NH3 adsorbed on Ir(111), with a quarter layer of O in fcc hollows (2×2), coverage 0.98 per nm², intact / RPBE / d<sub>min</sub>(N_ads-Ir_surf) 2.18 Å